Computed values

At the r²SCAN+rVV10 level, a 6-atom rhenium cluster supported on clean CoSi₂(111) with Si-Co-Si trilayer termination (lowest-energy structure found, unreacted with the surface) (remark: this method missed its lab check; a much lower form counts as reacted only by a slightly stretched bond; rests on an intact structure that is metastable against reacting with the surface; the flat form isn't level) shows a −E_form per atom of the adsorbed cluster, relative to isolated adatoms (positive = stable) of -0.89 eV, a single-atom removal energy, referenced to an isolated adatom on the surface of -1.04 eV, an E_form per atom (vs. bulk metal) of 1.37 eV, an energy released per atom on forming the adsorbed cluster from free gas-phase atoms (positive if exothermic) of 6.59 eV, an E_frag (4 + 2 atoms, fragments adsorbed) of 1.55 eV and an E_frag (3 + 3 atoms, fragments adsorbed) of 1.32 eV.

According to rev-vdW-DF2//r²SCAN+rVV10, the reaction GeH3SiH3(g) → GeH2SiH3* + H* (dissociative adsorption) at the two atoms of one dimer (bare Si and bare Si) on otherwise Cl-covered Si(001)-2×1 (2.36 nm² cell) (remark: not checked against measurements) has an energy of adsorption of the unreacted species (exothermic taken as negative) of -0.81 eV and a ΔE from reactants at infinite separation to product of -2.41 eV.

At the r²SCAN on r²SCAN+rVV10 geometries level, an N atom (bonded to 2 C and Hf, and to Ta of the surface; N-C 1.47 Å, N-Hf 2.29 Å, N-surface Ta 2.30 Å; one of 2 alike) of intact adsorbed Hf(NMe2)4 on structurally distorted (100)-oriented cubic TaN with a bare surface (0.65 nm⁻² coverage) (remark: the thin slab distorts; the surface is metastable, as it has a lower form; the hole is probably overscreened in this small cell) shows a net Bader charge of the core-ionized nitrogen atom, core-hole charge included of -1.21 e and an adsorbate Bader electron gain in the core-hole state (overstates charge transfer) of 0.53.

At the LAK on r²SCAN geometries level, a Zn atom (bonded to 5 O; 3.94 Å from the defect) at an O vacancy (charge 0; the missing O was bonded to 1 Ga and 2 Zn; nearest metals Ga at 1.5 Å, Zn at 1.7 Å, Zn at 2.2 Å, Zn at 3.1 Å and Zn at 3.2 Å) in amorphous phase of In-Ga-Zn-O with 1:1:4 cation stoichiometry (remark: such values missed their lab check; a learned potential made the glass) shows a zinc-67 quadrupolar coupling C_Q of -28.3 MHz.

According to DD-PBE0 on HSE06 geometries, a pair made of a substitutional F impurity at the O site and a substitutional Hf impurity at the Y site in cubic yttrium oxide (charge state -2, S = 1, Y site with 6 O neighbors at 2.28 Å on average, approximate C1 symmetry) has a sum of F atomic spin populations of 0.02 electrons, a sum of Hf atomic spin populations of 0.14 electrons, a sum of O atomic spin populations of 0.73 electrons and a sum of Y atomic spin populations of 1.11 electrons.

According to DFT (r2SCAN), one additional H atom incorporated in an amorphous Ru₈₀P₂₀ matrix (averaged over supercells, most stable site in each) (remark: a learned potential made the glass) has a nearest-neighbour distance of H of 1.81 Å and a hydrogen coordination number of 4.

At the dielectric-dependent r²SCAN hybrid on r²SCAN geometries level, F interstitial at the Si-core 90° basal Shockley partial dislocation in SiC (silicon carbide) (space group P6₃mc) (4H polytype, Burgers vector 1/3⟨1-100⟩, line along ⟨11-20⟩, glide plane (0001), core structure: glide set, with the double-period reconstruction, one defect per 12.3 Å of line) (remark: the same calculation in r2SCAN missed its lab check in Si) shows a defect–dislocation binding energy at midgap EF, q = +1 at the core and q = -1 in the bulk, positive for attraction of 2.79 eV.

According to transition-state theory on r²SCAN+rVV10, one Ar atom in vitreous MgSiO₃ (at one cell's bottleneck, in a ring of 2 Mg, 4 Si and 6 O atoms, centred 1.75 Å from the nearest atom of the undisturbed glass, closest contact Ar to O 2.41 Å) (remark: not checked against measurements; a learned potential made the glass; uncertain by an order of magnitude or more; a real film may be far more permeable) has a base-10 logarithm of the gas permeability of that cell in mol/(m·s·Pa) at 25 °C in the dilute limit of -72.2, a base-10 logarithm of the gas permeability of that cell in mol/(m·s·Pa) at 200 °C in the dilute limit of -50.8, a base-10 logarithm of the gas permeability of that cell in mol/(m·s·Pa) at 400 °C in the dilute limit of -39.9 and a base-10 logarithm of the gas permeability of that cell in mol/(m·s·Pa) at 900 °C in the dilute limit of -29.0.

According to hybrid DFT (HSE06), a pair made of a substitutional C impurity at the Si site and the O vacancy in low quartz (silica) (net spin moment: 1 μB for charge +1, 0 μB for charge 0, metastable defect configuration for charge +1) (remark: one charge is never the lowest (negative U); one vibration describes it poorly; such barriers missed their lab check, and real ones can be far lower) has a classical hole trapping barrier from configuration-coordinate potential energy curves, defect charge 0 before capture of 0.00 eV and an activation barrier for capture of a hole at charge 0, Marcus model of 0.00 eV.

At the r²SCAN+rVV10 level, a shorted capacitor of wurtzite Al0.86B0.14N (0001) between Ta-ended TaN(111) electrodes (8 cation planes thick, ordered alloy with zigzag chains of the rarer cation, rock-salt TaN strained to fit the film, single domain) (remark: not checked against measurements; an interface reacted) shows a polarisation along the film normal at mid-thickness as a proportion of its bulk value of 101 %.

At the HSE06 on r²SCAN geometries level, a Ga atom (neighbours O at 1.84, 1.85 and 1.89 Å; nearest metal Zn at 2.90 Å; 1.97 Å from the defect) with the most spin in its sphere at an O vacancy holding one H (charge 0; as H on metal; the missing O was bonded to 1 In, 1 Ga and 2 Zn; nearest metals Ga at 2.0 Å, Zn at 2.2 Å, In at 2.3 Å, Zn at 2.4 Å and In at 3.5 Å) in amorphous InGaZnO4 (remark: a learned potential made the glass; it may ionize in a larger cell; this form is never the stable one in HSE06) shows a s-projected atomic spin population (PAW sphere) of 0.175 electrons, a p-projected spin density integrated over the atomic PAW sphere of 0.119 electrons and an on-site d spin population (PAW sphere) of 0.003 electrons.

According to rev-vdW-DF2//r²SCAN+rVV10, a neutral S atom on Si's site in −3.0% biaxially strained Si(001)-2×1 with H termination (simulation cell of area 2.22 nm²) (remark: r2SCAN+rVV10 missed its lab check; a carrier lies partly on the slab's underside; includes a rearrangement of the surface; other bonds change too; the dopant has lost some of that site's bonds) has a surface segregation energy from the 9th to the 3rd atomic layer (between dimer rows), negative if favored of -0.10 eV.

According to DFT-LDA, parallel CdI₂-type ZnBr₂-on-SnS₂ bilayer, AbC BcA stacked (stacking listed bottom to top, anions in uppercase, layers strained to a common in-plane lattice constant) (remark: not checked against measurements) has a VBM energy with the top-side vacuum level set to zero of -6.794 eV and a conduction band minimum relative to the top vacuum level of -5.353 eV.

At the r²SCAN+rVV10 level, graphene (free-standing) with a divacancy whose 4 rim atoms are N instead of C, plus one C atom (remark: r2SCAN+rVV10 missed the one such barrier measured; only between two bound sites, not for getting free; leaving the opening costs more; changing places with one of the sheet's atoms may be far easier) shows an energy barrier from its landing spot through the sheet to the opposite side of 0.08 eV.

At the PBEsol on rescaled r²SCAN geometries level, a pair of substitutional tungsten (replacing ruthenium) and interstitial hydrogen atoms in Ru (ruthenium) (space group P6₃/mmc) (96 atoms in the defect-free supercell) (remark: not checked against measurements; only an order of magnitude, with no vibrational entropy) shows a log₁₀ K_pair at 100 °C (dilute-limit equilibrium ratio of pair concentration to the product of isolated-solute concentrations, all per host atom) of 1.5 and a log₁₀ K_pair at 400 °C (dilute-limit equilibrium ratio of pair concentration to the product of isolated-solute concentrations, all per host atom) of 1.4.

At the HSE06 (relaxed in HSE06) level, one F atom replacing one O atom in amorphous In-Zn oxide (In:Zn atomic ratio 1:3) (former O site (originally 3 × Zn at 1.95/2.00/2.03 Å, 1 × In at 2.05 Å), EF at CB edge, vs. 1/2 F₂ and 1/2 O₂) (remark: a learned potential made the glass; not checked against measurements; one site in one model; includes a lasting rearrangement of the glass) shows an E_f (q = +1) of -1.13 eV.